- monolayer MoS2 with 5.7 × 10¹⁴ cm⁻² of adsorbed fluorine, 1.40 nm² supercell: r2SCAN+rVV10 (remark: a rebuilt layer, which a real surface needn't reach; from a provisional projection; its electronic state is in doubt) mean ICOHP of the intact back bonds to S before the modification (surface Mo bonded to 1 F of the added atoms) -3.46 eV, mean ICOHP of the intact back bonds to S after the modification (surface Mo bonded to 1 F of the added atoms) -3.68 eV